PBE0-D3(BJ)/SMD//B3LYP-D4 predicts that the reaction of HF with GeF3–SnH3 (model compound for GeSn) that cleaves the Ge–Sn linkage in aqueous solution (3 further explicit waters, etchant at 1 mol/L, associative path) (remark: this method missed its lab check) has a Gibbs energy of the fourth intermediate relative to the separated reactants (with the bond broken and a new group on the center, 25 °C) of 166.1 kJ/mol and a Gibbs free energy of the product complex relative to the separated reactants at 25 °C of 38.6 kJ/mol.